First-principles data

1. one H2 molecule on free-standing graphene with a divacancy whose 4 rim atoms are replaced by N: HSE06-D3(BJ) on r2SCAN+rVV10 geometries (remark: r2SCAN+rVV10 missed its lab check on the few such cases measured; one such state, which may not be the lowest) energy relative to the free gas (dissociated and chemisorbed) -3.23 eV